Simulation summary

compound; symmetry; system; method; result; experimental value
trigonal CaLaZnCu; P3m1; -; vdW-DF-C09; DOS within ~0.2 eV of E_F 0.845 states/eV per atom; -
Ni3Pb; Pm-3m; -; HSE06 hybrid DFT; "DOS within ~0.2 eV of E_F 0.472 states/eV per atom; avg. Fermi velocity v_F 1.937 10⁵ m/s"; -
tetragonal RuNiCu; I4mm; -; r2SCAN+rVV10; "DOS within ~0.2 eV of E_F 1.174 states/eV per atom; avg. Fermi velocity v_F 2.965 10⁵ m/s; direction-averaged Drude plasma frequency 5.559 eV; in-plane Drude plasma frequency 5.929 eV; bare c-axis plasma frequency ω_p,c 4.734 eV; (ρλ)_avg over directions 6.177 10⁻¹⁶ Ω m²"; -
hexagonal SrPdCd4; P-6m2; on the lattice of SrPdAg4; SCAN+rVV10; DOS within ~0.2 eV of E_F 0.489 states/eV per atom; -
VSn2S2Se4; P3m1; -; MS-B86bl; "DOS within ~0.2 eV of E_F 0.315 states/eV per atom; spin polarization around the Fermi energy 67.34 %; maximum local spin moment 1.630 Bohr magnetons"; -
orthorhombic TaWAu8; Cmmm; -; r2SCAN+rVV10; DOS within ~0.2 eV of E_F 0.407 states/eV per atom; -
tetragonal V2Si; I4/mcm; on the lattice of Mo2Si; GGA-PBEsol; DOS within ~0.2 eV of E_F 1.190 states/eV per atom; -
WTiSi2; P4mm; -; GGA-PBEsol; "DOS within ~0.2 eV of E_F 0.456 states/eV per atom; avg. Fermi velocity v_F 5.348 10⁵ m/s; Hill shear modulus 122.8 GPa; Young's modulus (Voigt–Reuss–Hill average) 305.0 GPa; C11 310.8 GPa; C12 111.4 GPa"; -
PdPtGe; P63mc; -; MS1; DOS within ~0.2 eV of E_F 0.337 states/eV per atom; -
tetragonal Mo2Ge; P4/nmm; -; r2SCAN meta-GGA; DOS within ~0.2 eV of E_F 0.745 states/eV per atom; -
hexagonal Sc3O; P6_322; -; HSE06 hybrid DFT; DOS within ~0.2 eV of E_F 0.716 states/eV per atom; -
tetragonal Mn2As (dimanganese arsenide); P4/nmm; on the lattice of Mn2Sb; GGA-PBEsol; "DOS within ~0.2 eV of E_F 0.817 states/eV per atom; spin polarization around the Fermi energy -51.56 %; maximum local spin moment 3.487 Bohr magnetons"; unstrained Mn2As (Cu2Sb (C38) type, P4/nmm): ordered moment = 3.7 μB (for Mn, 298 K, A site, neutron diffraction)
tetragonal ScTiCu4SiAl; P4/mmm; -; HISS; DOS within ~0.2 eV of E_F 0.261 states/eV per atom; -
YIr2GeP; I4mm; -; LAK; DOS within ~0.2 eV of E_F 0.316 states/eV per atom; -
TiNbS3Se; Cm; -; MN15-L; DOS within ~0.2 eV of E_F 0.402 states/eV per atom; -
Ru3Al5; I4mm; -; HISS; DOS within ~0.2 eV of E_F 0.214 states/eV per atom; -